Relaxed structures from a DFT study of these cases:
- an O vacancy with added 2 H near the interface of HfSiO4 on Si(001)
- an O vacancy near the interface of HfSiO4 on Si(001)

They can include metastable forms and reference structures, such as a clean host or a free molecule. Learned potentials proposed many of the starting structures, and made any amorphous part.

A periodic cell (H6Hf19O87Si123), relaxed in r2SCAN:
235
Lattice="10.8885 0 0 0 10.8885 0 -1.2979 0.0441 32.6726" pbc="T T T"
O 9.263 1.433 0.137
O 1.228 3.938 0.06
O 3.612 6.821 0.074
Si 4.842 5.773 0.427
Si 5.639 10.243 0.423
Si 0.267 5.22 0.452
Si 8.119 2.503 0.628
Si 7.452 8.651 0.61
Si 10.366 0.35 0.688
Si 2.303 2.882 0.74
Si 2.561 7.927 0.712
Si 9.348 4.18 1.731
Si 6.498 1.233 1.756
Si 6.475 6.872 1.783
Si 3.86 9.53 1.842
Si 3.868 4.149 1.897
Si 9.207 9.568 1.877
Si 1.064 1.413 2.041
Si 1.123 6.725 2.054
Si 5.216 2.684 3.146
Si 7.914 5.491 3.087
Si 10.581 8.173 3.219
Si 2.493 10.887 3.227
Si 7.876 0.024 3.274
Si 10.604 2.846 3.288
Si 5.148 8.152 3.27
Si 2.53 5.428 3.379
Si 6.591 4.084 4.496
Si 3.835 1.384 4.577
Si 9.25 1.421 4.598
Si 9.22 6.816 4.569
Si 1.108 9.523 4.567
Si 6.525 9.53 4.618
Si 1.108 4.1 4.684
Si 3.851 6.826 4.691
Si 10.642 0.031 5.917
Si 5.247 5.428 5.941
Si 5.176 0.023 5.963
Si 2.474 2.71 5.984
Si 7.907 2.766 5.954
Si 10.609 5.487 5.967
Si 2.455 8.195 5.985
Si 7.892 8.168 5.967
Si 1.106 1.352 7.339
Si 6.551 1.39 7.307
Si 3.856 4.093 7.303
Si 9.272 4.107 7.338
Si 1.092 6.834 7.329
Si 6.562 6.795 7.349
Si 3.821 9.555 7.346
Si 9.283 9.551 7.285
Si 7.919 0.015 8.65
Si 2.465 0.012 8.72
Si -0.252 2.732 8.694
Si 5.207 2.748 8.675
Si 2.486 5.465 8.652
Si 7.926 5.453 8.723
Si -0.257 8.202 8.672
Si 5.188 8.173 8.696
Si 3.86 1.395 10.035
Si 9.254 1.361 10.046
Si 1.142 4.108 10.026
Si 9.294 6.842 10.049
Si 6.581 9.541 10.04
Si 6.549 4.089 10.077
Si 3.821 6.81 10.063
Si 1.1 9.522 10.067
Si 5.222 0.032 11.385
Si 7.891 2.703 11.434
Si 2.53 2.775 11.388
Si -0.212 5.483 11.379
Si 5.201 5.471 11.437
Si 2.458 8.161 11.439
Si 7.931 8.179 11.426
Si -0.278 10.88 11.401
Si 1.143 1.377 12.645
Si 9.286 4.123 12.683
Si 3.866 9.557 12.722
Si 6.528 1.347 12.848
Si 3.869 4.113 12.831
Si 1.106 6.801 12.836
Si 6.57 6.828 12.805
Si 9.276 9.522 12.823
Si -0.197 2.755 13.941
Si 2.476 0.034 14.017
Si 7.956 5.423 14.116
Si 5.215 8.252 14.138
Si 5.193 2.74 14.241
Si 2.516 5.477 14.206
Si -0.267 8.151 14.214
Si 7.89 10.846 14.204
Si 9.358 1.419 15.291
Si 1.119 4.022 15.423
Si 1.198 9.56 15.43
Si 3.714 1.37 15.509
Si 3.914 6.871 15.542
Si 6.644 4.067 15.572
Si 9.22 6.806 15.592
Si 6.565 9.495 15.687
Si -0.089 0.188 16.628
Si -0.434 5.178 16.703
Si 5.67 5.866 16.716
Si 8.345 2.893 16.785
Si 2.801 8.524 16.82
Si 4.945 10.798 16.836
Si 2.063 2.434 16.893
Si 7.354 7.55 16.904
O 9.388 4.078 17.281
O 0.932 1.281 17.393
H -0.076 7.718 17.44
O 3.901 9.645 17.532
H 10.015 10.346 17.646
H 0.403 5.57 17.914
O 5.352 0.844 18.124
O 8.137 1.975 18.085
H 5.285 5.523 18.108
O 2.197 8.148 18.287
O 2.393 3.009 18.369
O 7.555 7.597 18.527
Hf 0.466 7.361 19.202
O 3.109 0.661 19.601
Si 4.737 1.027 19.605
O -0.377 0.52 19.841
O 9.808 8.645 19.816
O 9.773 5.962 19.885
Hf 3.179 9.418 19.86
Hf 8.771 1.767 19.958
Hf 1.472 2.123 19.954
O -0.142 3.32 20.089
O 5.035 2.478 20.225
O 4.248 5.075 20.236
O 1.859 6.321 20.166
O 4.134 7.76 20.184
O 1.189 9.264 20.194
O 7.443 0.436 20.33
O 8.296 3.706 20.377
Hf 8.178 7.333 20.376
Si -0.289 9.914 20.505
O 5.143 10.56 20.475
Si 9.691 4.464 20.629
Si 3.387 6.384 20.701
Si 4.176 3.65 20.994
O 2.64 3.188 21.091
O 7.525 9.022 21.289
Si 6.552 10.392 21.457
O 6.992 6.245 21.644
O 1.338 0.982 21.872
O 3.07 9.765 22.015
O 9.282 1.692 22.103
O -0.625 9.938 22.077
O 9.918 4.815 22.205
O 3.43 6.548 22.298
O 9.223 7.408 22.346
O 4.845 3.904 22.485
O 5.651 9.265 22.614
Si 2.614 0.31 22.691
O 6.863 0.576 22.681
O 3.801 1.348 22.897
Si 7.972 1.683 23.123
Si 9.602 6.069 23.191
Hf 7.255 8.026 23.195
Hf -0.217 0.437 23.324
O 7.285 3.125 23.343
Hf 6.5 5.049 23.305
Hf 4.028 8.172 23.268
O 5.641 6.956 23.85
O 8.196 5.905 24.03
O 1.996 8.012 24.004
O 1.811 0.035 24.089
Hf 4.528 2.689 24.174
O -0.021 6.187 24.169
O 8.862 1.018 24.353
O 7.779 9.144 24.669
Si 1.276 6.827 24.868
O -0.277 10.044 24.946
O 5.647 1.334 25.003
O 3.917 9.178 25.133
O 5.585 4.386 25.156
O 2.385 5.681 25.202
O 2.969 3.13 25.305
Hf 1.703 9.435 25.711
Hf 8.818 10.328 25.788
Si 2.491 4.403 26.192
O 0.906 7.688 26.191
Si 5.872 1.1 26.564
Si 4.491 9.251 26.653
O 7.407 0.683 26.914
O 9.799 1.179 26.947
O 1.036 4.279 26.926
O 5.62 8.152 27.036
O 5.025 10.718 27.03
Hf 5.681 4.417 27.194
O 1.17 10.626 27.212
O 5.581 2.489 27.304
O 3.558 4.616 27.427
O 8.959 9.185 27.398
O 3.13 9.097 27.502
O 7.601 4.707 27.72
Si 0.177 0.776 27.813
O 1.109 2.013 28.383
O 5.169 6.137 28.629
Si 5.777 7.646 28.596
Hf 8.377 1.095 28.672
Hf 0.577 4.092 28.773
O 9.546 3.207 28.878
Si 8.451 8.892 28.895
O 3.525 0.843 29.032
Si 8.623 4.6 28.971
O -0.945 5.612 29.045
O 7.362 7.678 28.971
O -0.616 0.306 29.183
O 5.228 3.803 29.549
O 7.814 10.264 29.463
Si 2.298 1.692 29.554
O 1.6 5.712 29.635
O 4.886 8.565 29.562
Hf 3.331 9.777 29.645
Hf 3.663 5.042 29.689
O 7.154 2.076 29.785
O -1.109 8.507 29.814
O 2.393 3.304 29.877
O 1.6 8.768 29.907
O 7.702 4.559 30.315
Si 6.532 3.404 30.428
Hf 0.159 7.012 30.384
O 1.573 0.657 30.584
Hf 0.185 10.094 30.725
O 3.851 10.259 31.547
O 3.975 5.386 31.577
O -0.951 6.09 31.717
H 6.585 8.289 31.916
O 6.119 3.197 31.969
O 0.408 8.416 32.047
O -1.031 10.788 32.047
H 1.707 2.22 32.321

A periodic cell (H6Hf19O87Si123), relaxed in r2SCAN:
235
Lattice="10.8885 0 0 0 10.8885 0 -1.2979 0.0441 32.6726" pbc="T T T"
O 9.242 1.427 0.137
O 1.205 3.938 0.066
O 3.582 6.812 0.059
Si 4.818 5.773 0.444
Si 0.25 5.224 0.464
Si 5.628 10.248 0.466
Si 8.102 2.5 0.631
Si 7.43 8.649 0.637
Si 10.348 0.347 0.69
Si 2.549 7.925 0.73
Si 2.278 2.884 0.754
Si 9.323 4.181 1.737
Si 6.481 1.243 1.777
Si 6.447 6.871 1.804
Si 3.841 4.149 1.913
Si 3.84 9.527 1.864
Si 9.19 9.569 1.891
Si 1.04 1.41 2.049
Si 1.102 6.728 2.068
Si 7.885 5.486 3.103
Si 5.187 2.685 3.167
Si 10.555 8.172 3.237
Si 2.462 10.884 3.243
Si 7.855 0.025 3.293
Si 10.576 2.842 3.297
Si 5.121 8.147 3.295
Si 2.502 5.427 3.397
Si 6.56 4.084 4.517
Si 3.802 1.381 4.596
Si 9.223 1.423 4.618
Si 9.189 6.814 4.585
Si 1.078 9.523 4.587
Si 6.497 9.53 4.638
Si 1.076 4.097 4.699
Si 3.819 6.824 4.713
Si 10.611 0.03 5.938
Si 5.14 0.018 5.983
Si 2.439 2.706 6.004
Si 7.875 2.765 5.973
Si 5.214 5.425 5.963
Si 10.575 5.484 5.983
Si 2.421 8.194 6.003
Si 7.859 8.164 5.988
Si 6.516 1.387 7.322
Si 3.819 4.09 7.323
Si 1.057 6.834 7.343
Si 9.248 9.55 7.304
Si 1.07 1.352 7.365
Si 9.234 4.109 7.359
Si 6.525 6.793 7.375
Si 3.782 9.55 7.371
Si 7.879 0.012 8.666
Si -0.293 2.735 8.711
Si 5.171 2.742 8.69
Si 7.886 5.449 8.749
Si 2.448 5.467 8.667
Si -0.294 8.197 8.687
Si 5.145 8.167 8.722
Si 2.424 10.895 8.746
Si 1.099 4.117 10.037
Si 3.826 1.391 10.051
Si 9.204 1.368 10.059
Si 6.504 4.08 10.1
Si 3.775 6.804 10.093
Si 9.253 6.846 10.066
Si 1.053 9.512 10.091
Si 6.539 9.538 10.057
Si 5.182 0.024 11.401
Si 2.492 2.783 11.373
Si -0.256 5.488 11.391
Si 7.885 8.176 11.433
Si -0.339 10.881 11.403
Si 7.839 2.692 11.458
Si 5.158 5.455 11.461
Si 2.408 8.153 11.462
Si 1.101 1.39 12.604
Si 9.244 4.12 12.686
Si 3.828 9.546 12.732
Si 6.542 6.816 12.811
Si 9.195 9.545 12.834
Si 6.479 1.334 12.882
Si 3.815 4.089 12.851
Si 1.048 6.798 12.866
Si 2.438 0.069 13.949
Si -0.233 2.738 13.884
Si 7.905 5.41 14.098
Si 5.185 8.228 14.103
Si 2.456 5.463 14.207
Si -0.331 8.186 14.187
Si 5.132 2.706 14.254
Si 7.802 10.83 14.256
Si 9.355 1.411 15.261
Si 1.155 9.625 15.337
Si 1.082 3.945 15.396
Si 3.634 1.334 15.515
Si 3.875 6.877 15.49
Si 9.081 6.895 15.535
Si 6.58 4.067 15.55
Si 6.444 9.436 15.721
Si -0.42 5.305 16.462
Si -0.094 0.206 16.606
Si 8.234 2.82 16.669
Si 5.597 5.851 16.688
Si 2.651 8.463 16.675
Si 4.77 10.682 16.831
Si 2.028 2.411 16.861
Si 7.25 7.526 16.886
O 9.298 4.212 17.265
O 0.908 1.278 17.451
O 3.651 9.566 17.614
H 9.994 10.322 17.589
H 0.314 5.704 17.759
O 1.693 7.752 17.795
H 8.732 4.737 17.869
H 5.155 5.437 18.042
O 5.33 0.728 18.091
O 8.15 2.04 18.073
O 2.406 3.014 18.33
O 7.571 7.551 18.523
Hf 0.544 7.14 19.21
O 3.176 0.699 19.622
Si 4.806 1.043 19.571
O 9.938 8.532 19.738
O -0.306 0.44 19.795
Hf 8.843 1.699 19.903
Hf 1.527 2.101 19.888
O 9.771 5.848 19.853
O 4.027 7.709 19.851
O 1.34 9.197 20.031
Hf 3.316 9.507 19.983
O -0.122 3.258 20.079
O 5.119 2.488 20.19
O 4.288 5.058 20.212
O 7.499 0.391 20.281
O 1.863 6.25 20.272
Hf 8.223 7.308 20.343
O 8.321 3.626 20.384
Si -0.155 9.821 20.405
O 5.202 10.583 20.493
Si 3.461 6.388 20.625
Si 9.711 4.378 20.654
O 2.697 3.165 21.049
Si 4.23 3.633 20.977
O 7.618 9.008 21.278
Si 6.635 10.376 21.439
O 7.042 6.23 21.633
O 1.396 0.964 21.86
O 9.343 1.614 22.048
O -0.449 9.832 21.988
O 3.145 9.776 22.045
O 9.965 4.762 22.212
O 3.612 6.688 22.184
O 9.302 7.365 22.308
O 4.896 3.899 22.473
O 5.724 9.232 22.577
Si 2.664 0.334 22.707
O 6.924 0.567 22.652
O 3.854 1.365 22.892
Si 8.051 1.66 23.09
Si 9.674 6.042 23.177
Hf 7.354 7.991 23.182
Hf -0.161 0.351 23.263
O 7.388 3.116 23.314
Hf 6.568 5.016 23.305
Hf 4.151 8.179 23.35
O 5.73 6.948 23.884
O 8.265 5.904 24.016
O 2.102 7.985 24.01
O 1.856 0.031 24.091
O 0.062 6.176 24.132
Hf 4.56 2.7 24.193
O 8.939 0.989 24.313
O 7.85 9.148 24.626
Si 1.348 6.813 24.86
O -0.227 9.994 24.909
O 5.672 1.323 24.995
O 5.639 4.374 25.137
O 2.446 5.656 25.188
O 3.978 9.232 25.161
O 2.999 3.112 25.318
Hf 1.757 9.426 25.721
Hf 8.884 10.321 25.78
Si 2.525 4.391 26.202
O 0.959 7.671 26.176
Si 5.918 1.103 26.558
Si 4.527 9.282 26.694
O 7.455 0.679 26.883
O -1.05 1.17 26.929
O 1.068 4.287 26.927
O 5.653 8.173 27.052
O 5.063 10.745 27.07
Hf 5.715 4.427 27.214
O 1.196 10.633 27.184
O 5.636 2.5 27.284
O 3.595 4.613 27.426
O 8.993 9.161 27.377
O 3.152 9.107 27.509
O 7.631 4.72 27.727
Si 0.212 0.779 27.809
O 1.139 2.015 28.382
O 5.188 6.149 28.633
Si 5.805 7.655 28.611
Hf 8.409 1.096 28.66
Hf 0.604 4.099 28.778
O 9.573 3.202 28.868
Si 8.487 8.882 28.883
Si 8.653 4.596 28.98
O 7.393 7.674 28.972
O 3.544 0.844 29.057
O -0.917 5.605 29.054
O -0.586 0.3 29.169
O 7.845 10.26 29.43
O 5.262 3.814 29.525
Si 2.315 1.696 29.571
O 1.625 5.718 29.635
O 4.916 8.578 29.572
Hf 3.683 5.048 29.71
Hf 3.356 9.786 29.695
O 7.172 2.07 29.76
O -1.077 8.505 29.806
O 2.415 3.31 29.881
O 1.625 8.781 29.93
O 7.729 4.543 30.32
Si 6.552 3.393 30.422
Hf 0.186 7.017 30.415
O 1.578 0.67 30.598
Hf 0.192 10.103 30.744
O 3.974 5.384 31.591
O 3.852 10.262 31.577
O -0.943 6.095 31.722
H 6.55 8.294 31.936
O 6.113 3.179 31.95
O -1.053 10.796 32.034
O 0.401 8.43 32.059
H 1.685 2.23 32.331

A periodic cell (H6Hf19O87Si123), relaxed in r2SCAN:
235
Lattice="10.8885 0 0 0 10.8885 0 -1.2979 0.0441 32.6726" pbc="T T T"
O 9.259 1.453 0.137
O 1.227 3.961 0.068
O 3.6 6.834 0.056
Si 4.831 5.79 0.444
Si 0.261 5.236 0.473
Si 5.637 10.265 0.459
Si 8.111 2.519 0.633
Si 7.448 8.675 0.636
Si 10.359 0.371 0.697
Si 2.56 7.941 0.728
Si 2.299 2.906 0.757
Si 9.335 4.201 1.741
Si 6.494 1.262 1.78
Si 6.466 6.893 1.799
Si 3.86 4.172 1.92
Si 3.852 9.549 1.861
Si 9.205 9.595 1.899
Si 1.059 1.433 2.05
Si 1.117 6.747 2.071
Si 7.908 5.517 3.106
Si 2.486 0.024 3.245
Si 5.212 2.713 3.173
Si 10.579 8.201 3.242
Si 7.874 0.053 3.299
Si 10.599 2.869 3.301
Si 5.143 8.175 3.292
Si 2.524 5.456 3.403
Si 6.587 4.115 4.522
Si 3.828 1.411 4.601
Si 9.247 1.453 4.624
Si 9.215 6.845 4.591
Si 1.104 9.554 4.592
Si 6.519 9.558 4.642
Si 1.099 4.126 4.705
Si 3.845 6.855 4.717
Si 10.64 0.065 5.944
Si 5.17 0.052 5.99
Si 2.468 2.741 6.01
Si 7.906 2.801 5.981
Si 5.244 5.461 5.968
Si 10.605 5.518 5.991
Si 2.453 8.23 6.009
Si 7.888 8.2 5.993
Si 6.548 1.424 7.331
Si 3.852 4.127 7.33
Si 9.279 9.587 7.311
Si 1.101 1.388 7.372
Si 9.266 4.146 7.37
Si 6.557 6.829 7.381
Si 1.09 6.871 7.35
Si 3.815 9.587 7.379
Si 7.916 0.055 8.675
Si -0.255 2.775 8.722
Si 5.206 2.784 8.698
Si 2.489 5.51 8.675
Si -0.259 8.238 8.692
Si 5.185 8.209 8.729
Si 2.46 0.048 8.752
Si 7.921 5.493 8.758
Si 1.14 4.16 10.044
Si 3.864 1.433 10.058
Si 9.243 1.411 10.074
Si 6.544 4.122 10.11
Si 3.827 6.843 10.104
Si 9.292 6.893 10.077
Si 1.09 9.553 10.097
Si 6.58 9.579 10.066
Si -0.294 0.034 11.415
Si 5.228 0.073 11.403
Si 2.535 2.831 11.382
Si -0.219 5.53 11.395
Si 7.884 2.745 11.472
Si 5.208 5.502 11.479
Si 2.455 8.199 11.464
Si 7.932 8.227 11.45
Si 1.136 1.444 12.611
Si 9.29 4.174 12.709
Si 3.87 9.603 12.73
Si 6.592 6.871 12.834
Si 6.52 1.385 12.89
Si 3.863 4.132 12.862
Si 1.088 6.844 12.857
Si 9.243 9.596 12.858
Si 2.49 0.135 13.94
Si -0.203 2.78 13.903
Si 7.984 5.474 14.138
Si 5.227 8.288 14.09
Si 2.497 5.503 14.2
Si -0.275 8.234 14.191
Si 5.186 2.761 14.277
Si 7.86 10.905 14.277
Si 9.371 1.514 15.322
Si 1.202 9.698 15.319
Si 1.126 3.989 15.402
Si 3.68 1.381 15.53
Si 3.936 6.912 15.459
Si 6.653 4.113 15.573
Si 9.21 6.932 15.601
Si 6.49 9.491 15.707
Si -0.455 5.219 16.528
Si -0.066 0.248 16.602
Si 2.724 8.52 16.609
Si 5.632 5.897 16.675
Si 8.349 2.997 16.78
Si 4.815 10.712 16.825
Si 2.06 2.449 16.874
Si 7.287 7.578 16.861
O 9.332 4.269 17.365
O 0.939 1.303 17.489
O 3.702 9.584 17.605
H 10.032 10.316 17.557
O 1.762 7.791 17.726
H 0.429 5.618 17.773
H 5.207 5.522 18.048
O 5.348 0.738 18.11
O 8.164 2.062 18.091
O 2.406 3.046 18.358
O 7.541 7.576 18.517
H 9.299 5.199 18.797
Hf 0.552 7.152 19.027
O 3.144 0.677 19.592
Si 4.774 1.024 19.573
O 9.577 5.6 19.686
O -0.375 0.337 19.78
Hf 1.502 2.047 19.846
O 3.966 7.664 19.841
O 9.918 8.418 19.751
Hf 8.789 1.582 19.886
Hf 3.285 9.472 19.933
O 1.31 9.163 19.969
O -0.199 3.14 20.093
O 5.074 2.461 20.211
O 4.212 5.021 20.209
O 1.774 6.21 20.18
O 7.425 0.308 20.264
Hf 8.133 7.313 20.338
Si -0.184 9.734 20.4
O 8.223 3.466 20.512
O 5.136 10.551 20.496
Si 3.36 6.346 20.594
Si 9.619 4.187 20.717
Si 4.164 3.6 20.976
O 2.636 3.114 21.051
O 7.553 8.971 21.283
Si 6.558 10.336 21.447
O 6.987 6.186 21.611
O 1.348 0.907 21.836
O -0.462 9.744 21.985
O 3.094 9.727 22.015
O 9.313 1.529 22.051
O 9.961 4.772 22.168
O 3.484 6.651 22.157
O 9.247 7.319 22.26
O 4.839 3.864 22.474
O 6.871 0.538 22.642
O 5.666 9.197 22.577
Si 2.616 0.283 22.685
O 3.804 1.316 22.888
Si 8.014 1.612 23.086
Hf -0.202 0.283 23.25
Si 9.627 6.027 23.161
Hf 7.283 7.944 23.184
O 7.375 3.079 23.313
Hf 6.518 4.956 23.292
Hf 4.068 8.133 23.318
O 5.657 6.896 23.847
O 8.217 5.871 23.989
O 2.041 7.957 24.004
O 0.003 6.158 24.126
O 1.813 10.868 24.073
Hf 4.498 2.658 24.188
O 8.893 0.933 24.31
O 7.816 9.092 24.619
Si 1.298 6.782 24.858
O -0.268 9.945 24.91
O 5.64 1.305 24.985
O 5.601 4.333 25.123
O 3.938 9.178 25.142
O 2.396 5.621 25.165
O 2.949 3.079 25.322
Hf 1.721 9.391 25.723
Hf 8.845 10.278 25.778
Si 2.488 4.369 26.198
O 0.922 7.633 26.18
Si 5.885 1.075 26.547
Si 4.491 9.247 26.675
O 7.418 0.641 26.879
O 9.801 1.141 26.919
O 1.035 4.278 26.928
O 5.626 8.149 27.041
O 5.019 10.716 27.038
Hf 5.685 4.398 27.209
O 1.166 10.62 27.169
O 5.61 2.47 27.28
O 3.569 4.598 27.409
O 8.965 9.129 27.379
O 3.116 9.079 27.493
O 7.603 4.704 27.711
Si 0.182 0.764 27.798
O 1.11 2.002 28.371
O 5.161 6.13 28.625
Si 5.779 7.635 28.603
Hf 8.38 1.077 28.652
Hf 0.577 4.087 28.781
O 9.547 3.191 28.854
Si 8.462 8.862 28.887
O 3.518 0.831 29.035
Si 8.629 4.587 28.964
O -0.94 5.595 29.048
O 7.365 7.655 28.971
O -0.612 0.288 29.162
O 7.819 10.243 29.427
O 5.24 3.797 29.518
Si 2.292 1.683 29.555
O 1.605 5.706 29.635
O 4.889 8.562 29.559
Hf 3.662 5.036 29.711
Hf 3.34 9.78 29.697
O 7.151 2.059 29.756
O -1.101 8.495 29.811
O 2.394 3.297 29.867
O 1.608 8.777 29.922
O 7.707 4.537 30.304
Si 6.534 3.385 30.417
Hf 0.172 7.014 30.415
O 1.562 0.662 30.589
Hf 0.173 10.098 30.742
O 3.967 5.385 31.585
O 3.855 10.269 31.568
O -0.952 6.099 31.724
H 6.574 8.325 31.934
O 6.111 3.184 31.95
O -1.052 10.807 32.038
O 0.4 8.431 32.056
H 1.708 2.253 32.332

A periodic cell (H6Hf19O87Si123, charge +1, net moment 1 μB), relaxed in r2SCAN:
235
Lattice="10.8885 0 0 0 10.8885 0 -1.2979 0.0441 32.6726" pbc="T T T"
O 9.233 1.429 0.13
O 1.197 3.94 0.056
O 3.578 6.813 0.055
Si 4.814 5.775 0.441
Si 0.246 5.227 0.453
Si 5.627 10.251 0.465
Si 8.094 2.503 0.623
Si 7.425 8.649 0.627
Si 10.34 0.35 0.68
Si 2.27 2.885 0.742
Si 2.546 7.928 0.725
Si 9.317 4.184 1.725
Si 6.476 1.245 1.77
Si 6.442 6.873 1.796
Si 3.834 4.148 1.903
Si 3.836 9.529 1.858
Si 9.185 9.57 1.879
Si 1.032 1.413 2.038
Si 1.097 6.728 2.059
Si 7.879 5.486 3.09
Si 5.179 2.685 3.155
Si 10.549 8.172 3.223
Si 2.455 10.885 3.23
Si 7.85 0.024 3.28
Si 10.569 2.845 3.285
Si 5.116 8.148 3.285
Si 2.495 5.427 3.385
Si 6.553 4.084 4.501
Si 3.795 1.381 4.581
Si 9.216 1.423 4.602
Si 9.182 6.814 4.57
Si 1.071 9.523 4.57
Si 6.492 9.531 4.624
Si 1.068 4.098 4.686
Si 3.813 6.823 4.699
Si 10.603 0.029 5.92
Si 5.207 5.424 5.946
Si 5.133 0.018 5.966
Si 2.43 2.705 5.987
Si 7.866 2.763 5.956
Si 10.566 5.484 5.968
Si 2.413 8.194 5.986
Si 7.852 8.163 5.971
Si 1.061 1.35 7.344
Si 6.507 1.386 7.305
Si 3.812 4.089 7.304
Si 9.225 4.106 7.34
Si 1.049 6.834 7.325
Si 9.241 9.549 7.285
Si 6.517 6.791 7.354
Si 3.774 9.55 7.351
Si 2.44 5.465 8.646
Si 7.871 10.897 8.646
Si -0.302 2.73 8.691
Si 5.16 2.739 8.671
Si 7.875 5.446 8.729
Si -0.303 8.197 8.669
Si 5.137 8.165 8.7
Si 2.414 10.893 8.725
Si 3.813 1.387 10.031
Si 9.197 1.362 10.04
Si 1.091 4.112 10.013
Si 9.245 6.842 10.044
Si 6.53 9.534 10.034
Si 6.494 4.077 10.08
Si 3.768 6.801 10.069
Si 1.044 9.515 10.072
Si 5.172 0.021 11.378
Si 7.829 2.688 11.437
Si 2.478 2.778 11.36
Si 5.143 5.45 11.443
Si -0.265 5.481 11.369
Si 2.403 8.153 11.439
Si 7.876 8.171 11.414
Si -0.348 10.878 11.393
Si 1.089 1.386 12.601
Si 9.234 4.114 12.665
Si 3.822 9.544 12.712
Si 3.8 4.087 12.835
Si 1.043 6.793 12.834
Si 6.526 6.811 12.79
Si 9.185 9.536 12.817
Si 6.465 1.331 12.857
Si 2.431 0.06 13.947
Si -0.251 2.741 13.895
Si 7.894 5.395 14.088
Si 5.172 8.222 14.1
Si 5.117 2.701 14.241
Si 2.446 5.466 14.196
Si -0.336 8.176 14.168
Si 7.785 10.822 14.238
Si 9.33 1.395 15.254
Si 1.144 9.607 15.326
Si 1.064 3.968 15.402
Si 3.63 1.33 15.513
Si 6.559 4.061 15.547
Si 3.866 6.865 15.491
Si 9.083 6.876 15.522
Si 6.434 9.438 15.716
Si -0.461 5.285 16.513
Si -0.113 0.186 16.597
Si 8.208 2.8 16.686
Si 5.591 5.851 16.701
Si 2.638 8.454 16.689
Si 4.755 10.674 16.846
Si 2.014 2.409 16.869
Si 7.258 7.527 16.902
O 9.288 4.169 17.297
O 0.886 1.272 17.407
O 3.636 9.561 17.605
H 9.986 10.308 17.594
H 0.273 5.685 17.795
O 1.659 7.731 17.778
O 5.323 0.718 18.099
O 8.142 2.015 18.083
H 8.906 4.504 18.132
H 5.176 5.45 18.067
O 2.39 2.995 18.34
O 7.587 7.535 18.527
Hf 0.556 7.149 19.245
O 3.181 0.691 19.634
Si 4.811 1.041 19.585
O -0.289 0.437 19.799
O 4.027 7.716 19.819
O 9.942 8.536 19.751
Hf 8.858 1.68 19.92
Hf 1.549 2.11 19.942
O 9.792 5.845 19.865
O 1.347 9.181 20.044
O -0.093 3.268 20.105
Hf 3.328 9.512 20.05
O 5.129 2.491 20.19
O 4.316 5.064 20.215
O 7.51 0.38 20.29
O 8.349 3.636 20.335
O 1.886 6.245 20.277
Hf 8.228 7.303 20.367
Si -0.146 9.821 20.42
O 5.211 10.588 20.51
Si 3.486 6.397 20.62
Si 9.73 4.378 20.676
Si 4.26 3.644 20.991
O 2.723 3.184 21.068
O 7.625 9.005 21.29
Si 6.644 10.374 21.46
O 7.054 6.227 21.641
O 1.412 0.971 21.875
O 9.348 1.624 22.043
O -0.436 9.84 22.001
O 3.151 9.786 22.078
O 9.956 4.755 22.234
O 3.641 6.72 22.171
O 9.318 7.363 22.307
O 4.92 3.906 22.484
O 5.733 9.237 22.589
Si 2.677 0.351 22.739
O 6.936 0.576 22.66
O 3.869 1.378 22.897
Si 8.064 1.668 23.097
Si 9.685 6.048 23.192
Hf 7.37 7.994 23.202
Hf -0.149 0.353 23.289
O 7.415 3.129 23.318
Hf 6.582 5.015 23.336
Hf 4.171 8.179 23.383
O 5.745 6.953 23.904
O 8.276 5.928 24.032
O 2.123 7.988 24.023
O 1.863 0.051 24.116
O 0.08 6.182 24.132
Hf 4.564 2.71 24.216
O 8.959 0.999 24.314
O 7.859 9.169 24.625
Si 1.363 6.816 24.87
O -0.22 9.994 24.916
O 5.675 1.325 25
O 5.646 4.377 25.142
O 2.459 5.657 25.19
O 3.991 9.253 25.17
O 2.998 3.112 25.33
Hf 1.771 9.427 25.745
Hf 8.893 10.33 25.797
Si 2.525 4.395 26.212
O 0.968 7.671 26.184
Si 5.924 1.11 26.566
Si 4.539 9.292 26.705
O 7.463 0.692 26.884
O -1.044 1.172 26.929
O 1.066 4.298 26.928
O 5.66 8.178 27.056
O 5.075 10.752 27.085
Hf 5.717 4.436 27.237
O 1.193 10.629 27.2
O 5.637 2.508 27.283
O 3.595 4.619 27.433
O 8.991 9.159 27.378
O 3.156 9.113 27.508
O 7.633 4.728 27.734
Si 0.215 0.786 27.816
O 1.145 2.023 28.379
O 5.186 6.16 28.639
Si 5.807 7.663 28.619
Hf 8.412 1.107 28.667
Hf 0.605 4.105 28.781
O 9.574 3.208 28.873
Si 8.487 8.888 28.888
Si 8.656 4.603 28.987
O 7.394 7.679 28.981
O 3.55 0.853 29.055
O -0.914 5.612 29.056
O -0.586 0.314 29.175
O 7.846 10.269 29.428
O 5.267 3.827 29.515
Si 2.321 1.703 29.57
O 1.628 5.725 29.635
O 4.916 8.591 29.572
Hf 3.679 5.057 29.712
Hf 3.356 9.797 29.7
O 7.168 2.077 29.761
O -1.074 8.514 29.806
O 2.417 3.316 29.884
O 1.627 8.785 29.93
O 7.732 4.548 30.327
Si 6.55 3.401 30.421
Hf 0.188 7.025 30.412
O 1.585 0.672 30.592
Hf 0.195 10.108 30.743
O 3.976 5.386 31.592
O 3.851 10.271 31.578
O -0.946 6.103 31.718
O 6.102 3.185 31.947
H 6.543 8.294 31.926
O -1.055 10.803 32.029
O 0.399 8.437 32.059
H 1.678 2.228 32.322
